[LDA (VWN)] Li₃Zn in P4/mmm: electronic density of states near the Fermi level (within about 0.2 eV) = 0.438 states/eV per atom
[revTPSS] ordered Ti₀.₅Hf₀.₅Cr₂ in F-43m: electronic density of states near the Fermi level (within about 0.2 eV) = 0.568 states/eV per atom
[PBEsol] YTiC in P4/nmm: electronic density of states near the Fermi level (within about 0.2 eV) = 0.875 states/eV per atom, isotropic shear modulus μ (Hill approximation) = 67.75 GPa, Hill-averaged Young's modulus = 169.2 GPa, elastic stiffness c11 = 199.6 GPa, elastic stiffness c12 = 69.87 GPa, elastic stiffness c13 = 73.20 GPa
[mBEEF] ordered Ta₀.₂Nb₀.₈ in I4/mmm: electronic density of states near the Fermi level (within about 0.2 eV) = 1.440 states/eV per atom
[PBEsol] SrMgAgZn in R3m: electronic density of states near the Fermi level (within about 0.2 eV) = 0.540 states/eV per atom, average Fermi velocity = 6.402 10⁵ m/s, isotropic shear modulus μ (Hill approximation) = 17.67 GPa, Hill-averaged Young's modulus = 45.59 GPa, elastic stiffness c11 = 82.85 GPa, elastic stiffness c12 = 35.74 GPa
[HSE06] GeIrF₆ in R-3 (remark: doubtful: it relaxed to a cell whose proportions differ from the given one's by over 8%): electronic density of states near the Fermi level (within about 0.2 eV) = 0.190 states/eV per atom
[rMGGAC] Al5N2P2Sb in R3m, +2.25% uniaxial strain along [11-20]: electronic density of states near the Fermi level (within about 0.2 eV) = 0.128 states/eV per atom
[PBEsol] Pt₂Al in Cmc2₁, fixed Ni₂Al cell: electronic density of states near the Fermi level (within about 0.2 eV) = 0.403 states/eV per atom
[WC] Hf₂WC₃ in P-3m1: electronic density of states near the Fermi level (within about 0.2 eV) = 0.243 states/eV per atom
[PBEsol] Ta₃Cr in P4/mmm, fixed Ta₃W cell: electronic density of states near the Fermi level (within about 0.2 eV) = 1.359 states/eV per atom, average Fermi velocity = 4.427 10⁵ m/s, largest local magnetic moment (spin contribution) = 0.000 μB
[AM05] HfFeIrIn in F-43m, biaxially strained by -2.4% in the (110) plane: electronic density of states near the Fermi level (within about 0.2 eV) = 0.262 states/eV per atom, average Fermi velocity = 2.454 10⁵ m/s
[HSE06] CaAuAl₆ in P4/mmm: electronic density of states near the Fermi level (within about 0.2 eV) = 0.160 states/eV per atom
[r2SCAN] Pt2B in P63/mmc, +2.25% shear strain between [0001] and [11-20]: electronic density of states near the Fermi level (within about 0.2 eV) = 0.542 states/eV per atom, energy relative to the unstrained structure = -0.647 meV per atom, shear stress τ = -0.457 GPa
[vdW-DF2] Hf₂PdAg in Fm-3m: electronic density of states near the Fermi level (within about 0.2 eV) = 1.241 states/eV per atom, average Fermi velocity = 3.362 10⁵ m/s
[LDA] La₂CoRh₂Ni in C2/m, uniaxial strain ε = +0.8% along [010]: electronic density of states near the Fermi level (within about 0.2 eV) = 0.814 states/eV per atom
[LDA] RuCuGaAl in F-43m: electronic density of states near the Fermi level (within about 0.2 eV) = 0.427 states/eV per atom, average Fermi velocity = 6.600 10⁵ m/s
[vdW-DF3-opt1] Rh₂PtAl₃ in P4/mmm, fixed Rh₂CuAl₃ cell: electronic density of states near the Fermi level (within about 0.2 eV) = 0.450 states/eV per atom
[HSE06] Sc₃Pd₂Au in P4/mmm: electronic density of states near the Fermi level (within about 0.2 eV) = 0.509 states/eV per atom
[LDA] C54-TiSi₂, biaxially strained by -1.2% in the (001) plane: electronic density of states near the Fermi level (within about 0.2 eV) = 0.373 states/eV per atom
[HSE06] Ba₂N₂Te in C2/m: electronic density of states near the Fermi level (within about 0.2 eV) = 0.393 states/eV per atom, isotropic shear modulus μ (Hill approximation) = 18.15 GPa, Hill-averaged Young's modulus = 46.83 GPa, ν (Hill average) = 0.290, polycrystalline longitudinal elastic wave velocity v_l = 3.465 km/s, v_t (polycrystal) = 1.884 km/s
[r2SCAN] Ti2CuC in P63/mmc: electronic density of states near the Fermi level (within about 0.2 eV) = 0.902 states/eV per atom
[MVS] eta-AuSn₄ in Ccce: electronic density of states near the Fermi level (within about 0.2 eV) = 0.370 states/eV per atom
[HISS+SOC] TiTa2W5 in I4/mmm: electronic density of states near the Fermi level (within about 0.2 eV) = 0.737 states/eV per atom
[PBEsol] YNi2In in P63/mmc: electronic density of states near the Fermi level (within about 0.2 eV) = 0.701 states/eV per atom, isotropic shear modulus μ (Hill approximation) = 40.29 GPa, Hill-averaged Young's modulus = 107.4 GPa, elastic stiffness c11 = 173.8 GPa, elastic stiffness c12 = 102.0 GPa, elastic stiffness c13 = 75.76 GPa
[PBEsol] RaCu2Cl6 in Immm: electronic density of states near the Fermi level (within about 0.2 eV) = 0.523 states/eV per atom
[SCAN] NbNi₂Mg in P4/mmm, fixed NbNi₂In cell: electronic density of states near the Fermi level (within about 0.2 eV) = 0.562 states/eV per atom, average Fermi velocity = 3.879 10⁵ m/s
[BLYP] HfAg₂ in P4/nmm, 7.5 GPa: electronic density of states near the Fermi level (within about 0.2 eV) = 0.374 states/eV per atom
[SG4] YNiC2 in Amm2: electronic density of states near the Fermi level (within about 0.2 eV) = 0.318 states/eV per atom, average Fermi velocity = 3.523 10⁵ m/s
[PBEsol] W₂MoRu in Fm-3m: electronic density of states near the Fermi level (within about 0.2 eV) = 1.080 states/eV per atom, average Fermi velocity = 3.911 10⁵ m/s, isotropic shear modulus μ (Hill approximation) = 101.0 GPa, Hill-averaged Young's modulus = 273.3 GPa, elastic stiffness c11 = 408.4 GPa, elastic stiffness c12 = 262.3 GPa
[PBEsol+SOC] YAg₃P in P4mm: electronic density of states near the Fermi level (within about 0.2 eV) = 0.374 states/eV per atom
[r2SCAN+rVV10] Ba₂NiZnAs₂ in P-6m2: electronic density of states near the Fermi level (within about 0.2 eV) = 0.559 states/eV per atom
[r2SCAN+SOC] ThSi2-type YSi₂, biaxially strained by +1.5% in the (110) plane: electronic density of states near the Fermi level (within about 0.2 eV) = 0.394 states/eV per atom, energy relative to the unstrained structure = 4.594 meV per atom, average of the two in-plane principal stresses (tension taken as positive) = 2.467 GPa